Computed values

PET-OMat-S (machine-learned potential) run on LaPdTe (P-6m2) finished: formation energy = -1.18 eV per atom
DFT-r2SCAN run on AsIn₄N₂P (Pm), strained +6.75% in shear between [010] and [001] finished: mean nearest-neighbour distance = 2.273 Å, shortest bond length from In to its first coordination sphere = 2.165 Å, largest In–ligand distance in the first coordination shell = 2.575 Å
optB88-vdW run on Zn2SSe (P-4m2), +1.6% biaxial strain in the (001) plane finished: atomic volume = 22.3 Å³ per atom
DFT-r2SCAN run on 211 MAX phase AlCTa₂, ε_biax = -1.2% in the (101̄0) plane finished: electronic density of states near the Fermi level (within about 0.2 eV) = 0.311 states/eV per atom, total energy per atom referenced to zero strain = 5.130 meV/atom, mean in-plane normal stress in the tension-positive convention = -4.856 GPa